(110)-oriented GaB₂As₃ surface (space group Cmc2₁), 16.1 Å film / GGA-PBEsol / surface formation energy 0.94 J m⁻²
monoclinic NaOH (space group P21/m), (010) surface, 11.8 Å film / r2SCAN+D3(BJ) (remark: doubtful: it includes the strain energy of another functional's geometry) / surface formation energy 0.65 J m⁻²
(112̄0)-oriented GaAlAsSb surface (space group R3m), 10.5 Å film / GGA-PBEsol / surface formation energy 0.59 J m⁻²
(001)-oriented AgZr₂ surface (space group I4/mmm), 12.1 Å film / GGA-PBE / surface formation energy 2.30 J m⁻²